CsLiS3Ti (Cmcm, #63) was studied in r²SCAN, where its distance to the next valence band equals 0.04 eV.
Sc3Y (P63/mmc, #194) was studied in r²SCAN, where its permittivity at 633 nm (ε1) equals 0.68 and its permittivity at 633 nm (ε2) equals 20.
H2NaO8P2Sc (Cc, #9) was studied in HSE, where its calculated least direct gap equals 7.15 eV and its calculated band gap with spin-orbit coupling equals 7.11 eV.
Within r²SCAN, Tb4PtGa12 (Im-3m) is found to have a field gradient Vzz (Pt) of 0.00 ×10²¹ V/m².
MnH2F6 (C2/c) was studied in r²SCAN+U+rVV10, where its quadrupole coupling size (H) equals 0.252 MHz and its highest NQR line (H) equals 0.190 MHz.
Within r²SCAN, In2Sr3 (C2/c, #15) is found to have a permittivity at 633 nm (ε1) of -5.4 and a permittivity at 633 nm (ε2) of 11.
formicaite (C2H2CaO4) was studied in r²SCAN+rVV10, where its mean electron effective mass equals 3.30 m_e.
spinel CrCuS4Ti (Imma, #74) was studied in r²SCAN, where its formation energy equals -1.15 eV/atom.
C10H10Br6CuN2 (P-1, #2) was studied in r²SCAN+rVV10 shifted to the HSE06 gap, where its refractive index at 589 nm (at 49° from a) equals 1.84, its refractive index at 589 nm (at 19° from c) equals 1.95 and its refractive index at 589 nm (at 39° from b) equals 2.03.
NbZn7 (Fm-3m, #225) was studied in r²SCAN, where its absorption of a small sphere in water (400 to 700 nm) equals 9.7 μm²/μm³ and its absorption of a small sphere in water (700 to 1350 nm) equals 6.6 μm²/μm³.
Within r²SCAN+rVV10, PrRb2Se4Sm (P2/m, #10) is found to have a volume of 32.0 Å³/atom.
Within r²SCAN, ClF6K3Re (P4/mbm, #127) is found to have an energy above hull of 22 meV/atom, a cohesive energy of 4.17 eV/atom, a density of 3.75 g/cm³ and a formation energy with spin-orbit coupling of -2.648 eV/atom.
Within r²SCAN, As3La2PtRh4 (P-4m2, #115) is found to have a formation energy of -0.93 eV/atom.
RbNa2BiI6 (R3) was studied in r²SCAN+rVV10, where its mean Bader charge (Rb) equals 0.83 e, its mean Bader charge (Na) equals 0.87 e, its mean Bader charge (Bi) equals 1.23 e and its mean Bader charge (I) equals -0.63 e.
Within r²SCAN, Hf3Mn2Rh (P4/mmm) is found to have an electrons per atom (filled shells, Hf 5d) of 3.1, a band centre from the Fermi level (filled shells, Hf 5d) of -2.26 eV, an electrons per atom (filled shells, Mn 3d) of 6.0, a band centre from the Fermi level (filled shells, Mn 3d) of -1.25 eV, an electrons per atom (filled shells, Rh 4d) of 8.3 and a band centre from the Fermi level (filled shells, Rh 4d) of -3.24 eV.
Within r²SCAN, Ta2CuZn3 (P63/mmc) (remark: metallic, and in good metals electrons carry most of the heat) is found to have a bulk over shear modulus of 1.88, a longitudinal sound speed of 4.97 km/s, a transverse sound speed of 2.78 km/s, a mean sound speed of 3.09 km/s, a Debye temperature of 379 K and a minimum lattice thermal conductivity of 1.0 W/(m K).
Within r²SCAN+rVV10, HgInPuSb (Pmmm, #47) is found to have a field gradient Vzz (In) of 12.2 ×10²¹ V/m², a field gradient's asymmetry (In) of 0.44, a quadrupole coupling size (In) of 228 MHz, a highest NQR line (In) of 37.4 MHz, a field gradient Vzz (Sb) of 34.5 ×10²¹ V/m² and a field gradient's asymmetry (Sb) of 0.24.
Within r²SCAN+SOC, BaH4KLi (Cmcm, #63) is found to have a valence spin splitting of 0.00 meV, a valence spin splitting coefficient α of 0.00 eV Å, a conduction spin splitting of 0.00 meV and a conduction spin splitting coefficient α of 0.00 eV Å.
Within r²SCAN, O5Pa2Se2Sr2 (I4/mmm, #139) is found to have a r2SCAN gap without the coupling of 2.00 eV.
Ag2Ga2Sn (C2/m) was studied in r²SCAN, where its permittivity at 633 nm (ε1) equals -19 and its permittivity at 633 nm (ε2) equals 33.
Within r²SCAN, AuCr4GaS8 (F-43m, #216) is found to have a distance to the next valence band of its spin of 0.00 eV.
Ga14InSn (Amm2, #38) was studied in r²SCAN, where its mean Bader charge (In) equals 0.26 e, its mean Bader charge (Ga) equals -0.03 e and its mean Bader charge (Sn) equals 0.10 e.
Within r²SCAN, CuSc2Zn3 (Pmm2, #25) is found to have a states at the Fermi level of 0.50 per eV per atom.
Within r²SCAN, Ag2Al3NiScZr2 (Amm2, #38) is found to have a states at the Fermi level of 0.70 per eV per atom.